| Crystal | Method | Remark | n-SBH [eV] | p-SBH [eV] |
|---|---|---|---|---|
| monolayer WSSe (Se side down) on NiAl(110) | r2SCAN+rVV10 with HSE06 band edges | this method failed a lab check: a barrier's change between two contacts, against spectra | 1.40 | 0.532 |
| film of 3C-Ag (111) on trigonal MgCl<sub>2</sub> (0001) | r2SCAN+rVV10 with HSE06 band edges | this method failed a lab check: a barrier's change between two metals on one substrate | 1.88 | 5.12 |
| InAs (110)–NbC interface | r2SCAN with HSE06 band edges | this method failed a lab check: a barrier's change between two contacts on one III–V crystal; this method failed a lab check: a barrier's change between two nitrides or other such compounds on Si or Ge | -0.451 | 0.700 |
| MoS<sub>2</sub> monolayer on a VS<sub>2</sub> electrode | r2SCAN+rVV10 with HSE06 band edges | this method failed a lab check: a barrier's change between two contacts, against spectra | 1.32 | 0.759 |
| film of TiAl3-type NbGa<sub>3</sub> (001) on cubic SrO (100), lattice match 2 | r2SCAN+rVV10 with HSE06 band edges | this method failed a lab check: a barrier's change between two metals on one substrate | 1.32 | 3.45 |
| GaP (100)–Tb interface | r2SCAN with HSE06 band edges | this method failed a lab check: a barrier's change between two contacts on one III–V crystal; this method failed a lab check: a barrier's change between two nitrides or other such compounds on Si or Ge; 4f levels left out | 1.20 | 1.03 |
| monolayer SnS on V(100) | r2SCAN+rVV10 with HSE06 band edges | the sheet didn't stay whole; this method failed a lab check: a barrier's change between two contacts, against spectra | 0.766 | 1.37 |
| film of NiAs-type RhTe (10-10) on cubic SrS (100) | r2SCAN+rVV10 with HSE06 band edges | this method failed a lab check: a barrier's change between two metals on one substrate | 2.41 | 1.01 |